First-principles data

Rb₂Ag₂ThO₄ in C2/m / PBEsol / electron band mass 0.59 m₀
Ga₃SeS₂ in P1̄ / rVV10 (remark: doubtful: it relaxed to a cell whose proportions differ from the given one's by over 8%) / formation energy -0.68 eV per atom